First-principles data

| Formula | Symmetry | System | Theory | Remark | Result |
|---|---|---|---|---|---|
| one Ni atom on free-standing graphene with a four-atom hole (one C and its three neighbours) | - | where it lands | r2SCAN+rVV10 | this method missed its lab check | normal distance to the central plane of the 2D layer 0.01 angstrom |
| Ru2Al3 | I4/mmm | interstitial C | RPBE + defect scattering theory | not checked against measurements; may not be converged with the cell's size | isotropic average of the dilute-limit defect resistivity per at.% 42.3 μΩ cm per at.% |
| Si0.5Ge0.5(100)-p(2×2) (clean, buckled dimers) | - | recoil ejection of Si from the surface, kick 50° from the outward normal at a random open azimuth to the Si atom, which has 3 Si-Ge bonds to the surface and lies 0.88 Å below the highest atom, 1.22 nm² cell at 0 K | r2SCAN+rVV10 on r2SCAN geometries | not checked against measurements | vertical dissociation energy for removing a neutral silicon atom at fixed geometry 6.10 eV |
| elementary reaction SiH2Cl2* → SiHCl2* + H* on the Si-terminated (111) surface of C54-phase TiSi2 at a preadsorbed Cl coverage of 10.3 nm⁻² | - | surface cell area 1.36 nm² | r2SCAN+rVV10//rev-vdW-DF2 | the same calculation in rev-vdW-DF2 missed its lab check on clean surfaces' barriers; the layer has a lower arrangement that the search missed; the surface itself rearranges; counts from the reactant's rearranged layer; the top may be too high, as its layer is in a higher form than the reactant's; may include a further rebuilding of the surface | Ea,app (from the gas-phase reactant) 1.32 eV |
| the gas-phase reaction La(OSiMe3)3 → La(OSiMe3)2 + OSiMe3 | - | - | ωB97M(2)//PBE0-D3(BJ) | not checked against measurements | reaction enthalpy for bond cleavage at 298 K 525.4 kJ mol⁻¹ |
| isolated neutral P–As atom pair | - | for the lowest-energy unrestricted determinant found | scalar-relativistic r2SCAN | - | excess of α over β electrons at an interatomic distance of 1.8 Å 0.00; excess of α over β electrons at an interatomic distance of 2 Å 0.00 |
| gas-phase electron-impact dissociative ionization e + NbF5(NH3) → NbF5⁺ + NH3 + 2e | - | - | PBE0-D3(BJ)//ωB97X-D3(BJ) | not checked against measurements | thermodynamic energy threshold E_thr at 0 K 14.28 eV |
| gas-phase reaction TeMe(SiMe3) → TeMe + SiMe3 | - | - | PBE0-D3(BJ) | spin-orbit coupling is treated only roughly | reaction enthalpy for bond cleavage at 298 K 271.1 kJ mol⁻¹; reaction entropy at 298 K and 1 bar 158 J/(mol K) |